First-principles data

1. Fe5CoGa2 (space group Pbam, no. 55), -0.5% uniaxial strain along [100]: PBEsol length of lattice vector a 5.068 Å, b lattice parameter 10.17 Å, c-axis lattice parameter 3.592 Å, density 8.570 g/cm³, avg. NN distance rNN 2.507 Å, minimum first-shell distance around Fe 2.511 Å
2. Sr3TiFe2O9 (space group P4/mmm, no. 123), +0.8% uniaxial strain along [110]: r2SCAN average transverse strain -0.190 %